Compound, Symmetry, Theory, Result
PtV2S2Se4, "C2/m, #12", r2SCAN+D3(BJ), density of electronic states g(E) within roughly 0.2 eV on either side of the Fermi level 0.229 states/eV per atom
W2Co3Ag3, "Amm2, #38", DFT-r2SCAN, density of electronic states g(E) within roughly 0.2 eV on either side of the Fermi level 0.965 states/eV per atom
TaRhPtZn, "I-4m2, #119", OFR2, density of electronic states g(E) within roughly 0.2 eV on either side of the Fermi level 0.347 states/eV per atom; Fermi velocity averaged over the Fermi surface 3.265 10⁵ m/s
LaIr2Zn2, "I4/mmm, #139", DFT-HSE06, density of electronic states g(E) within roughly 0.2 eV on either side of the Fermi level 0.310 states/eV per atom